Computed values

* Ni2CuZn in C2/m, #12, same cell size and shape as Ir2CuZn: LDA (VWN) magnetization M 0.00 μ_B/atom
* Sc2MoC2 in C2/c, #15: MACE-MPA-0 (machine-learned potential) lowest zone-center optical phonon frequency (negative if imaginary) 125.5 cm-1
* Mo3Se4Te2 in P-3m1: r²SCAN+rVV10 lowest zone-center optical phonon frequency (negative if imaginary) 12.53 cm-1
* Au3AgZn4 in R-3m, #166: HSE06 B_0 115 GPa
* Ga3Al2AsSb4 in Imm2, #44: r2SCAN (remark: doubtful) CBM effective mass 0.07 m_e
* Hf2Ti2N4SO in Amm2, #38: r2SCAN (remark: doubtful: the cell and its end members may not have kept one structure) mixing energy relative to HfTiN2O and HfTiN2S in the I4mm structure 68.70 meV/atom
* BaSr3Pt2I2 in Pm, #6: r2SCAN cell volume per atom 33.9 Å^3/atom
* GaAlSb2 in C2/m, #12: vdW-DF-C09 cell volume per atom 30.0 Å^3/atom
* GaAl4N2P3 in I-4m2, #119, (001)-plane biaxial strain: -0.8%: PBEsol cell volume per atom 15.6 Å^3/atom
* HfAu4Al3 in P4/mmm, #123: HSE06 density of states within about 0.2 eV of the Fermi energy 0.212 states/eV per atom
* Mg6AlIn in P4/mmm, #123: LAK calculated energy gap 0.00 eV
* Zr3SiC in Pm-3m: BEEF-vdW formation enthalpy -0.46 eV per atom
* Sc2GeS4 in R-3m, #166: SCAN (remark: doubtful: it includes the strain energy of another functional's geometry) formation enthalpy -0.89 eV per atom
* BaCa4Te5 in C2/m, #12, -4.5% (001) biaxial strain, out-of-plane dimension fixed: r2SCAN calculated lowest direct band-gap energy E_dir 2.252 eV
* Ga6P2AsSb3 in P3m1, #156, uniaxial strain ε = +3.6% along [0001]: r2SCAN strain energy per atom 11.95 meV/atom, stress along the uniaxial loading direction (positive for tension) 4.238 GPa
* Ti2W3C5 in Amm2, #38: r²SCAN+D3(BJ) cell volume per atom 10.4 Å^3/atom